First-principles data

crystal & case & theory & lowest Hirshfeld spin population on one I atom & highest Hirshfeld spin population on one I atom \\
\hline
gaseous CHI3⁻ & doublet, anion of: triiodomethane & ωB97X-D3(BJ) & 0.10 & 0.38 \\